Simulation summary

- tetragonal CrCl (I4/mmm): DFT-HSE06 calculated band-gap energy 0.1 eV
- monoclinic FeTe4 (C2/m): r2SCAN+rVV10 formation enthalpy 0.0 eV/atom
- FeVO3 (R-3), start: HSE06: G0W0 from HSE06 QP energy gap Eg from HSE06-based G0W0 1.63 eV, smallest same-spin direct gap from G0W0 on top of HSE06 1.81 eV, exchange splitting of the conduction band minimum from G0W0 on top of HSE06 1.92 eV, VBM exchange splitting ΔEex (G₀W₀/HSE06) 2.02 eV
- monoclinic NiFeHTeO6 (Pc): r2SCAN+U ρ 5.66 g/cm^3, energy relative to competing phases 25 meV/atom
- hexagonal CoNiGe(11-24) surface (P63/mmc): DFT-r2SCAN specific surface energy 1.6 J m⁻²
- orthorhombic Mg2NbN3 (Amm2): DFT-r2SCAN cell volume per atom 18 Å³/atom
- tetragonal MgMn2Ga(001) surface (I4/mmm): DFT-r2SCAN specific surface energy 1.1 J m⁻²
- trigonal AuSbTeSe (P3m1): r2SCAN+rVV10 magnetization M 0.0 μB per atom
- Cu3Zn2O5 (C2/m): DFT-r2SCAN magnetization M 0.0 μB per atom
- trigonal SnAt2(0001) surface (P-3m1): DFT-r2SCAN E_vac − E_VBM 5.6 eV
- La2WO5(O2) (P212121): r2SCAN+rVV10 ρ 7.51 g/cm^3, energy relative to competing phases 48 meV/atom, atomization energy per atom 6.62 eV/atom
- triclinic barium hexafluoroantimonate (P-1), scheme: MBD-FI, parts: layers: HSE06+TS (on r2SCAN+rVV10's structures) interlayer binding energy at the HSE06+TS level 12.9 meV/Å²
- monoclinic IrAsS3 (P21/c): r2SCAN+rVV10 ρ 5.82 g/cm^3, energy relative to competing phases 192 meV/atom, atomization energy per atom 4.22 eV/atom
- FeB (Cmcm), (010) surface: DFT-r2SCAN work function Φ 4.4 eV; vs measured: FeB (Pnma): work function 3.6 eV
- tetragonal Hf3Zn2(105) surface (I4/mmm): DFT-r2SCAN specific surface energy 1.9 J m⁻²
- cubic In4C3 (I-43d): DFT-r2SCAN formation enthalpy 0.9 eV/atom
- cubic Fe9Rh4Pd3 (Pm-3m): DFT-r2SCAN cell volume per atom 13 Å³/atom
- Ba5GeN2 (Pbam): DFT-r2SCAN ρ 4.95 g/cm^3, energy relative to competing phases 74 meV/atom, atomization energy per atom 3.52 eV/atom, density of states at the Fermi energy 0.03 per eV per atom
- orthorhombic ZnGa2SiN4 (Pmn21), compare: mixture: BEEF-vdW against the same mixture relaxed again E(compound) − E(competing-phase mixture) in BEEF-vdW 2 meV/atom
- monoclinic VCo3Pd2 (C2/m): DFT-r2SCAN ρ 9.60 g/cm^3, energy relative to competing phases 106 meV/atom, atomization energy per atom 4.56 eV/atom, density of states at the Fermi energy 0.82 per eV per atom
- tetragonal GdCo (I41/amd): DFT-r2SCAN bulk modulus B0 71 GPa
- trigonal CoGaTaS5 (P3m1): r2SCAN+rVV10 ρ 5.33 g/cm^3, energy relative to competing phases 59 meV/atom, atomization energy per atom 4.79 eV/atom, density of states at the Fermi energy 0.30 per eV per atom
- NdPd3H4 (Imm2): r2SCAN+rVV10 (remark: 4f moments left out) magnetization M 0.0 μB per atom
- rhombohedral Cd6BeCoCr16S32 (R3m): DFT-r2SCAN bulk modulus B0 91 GPa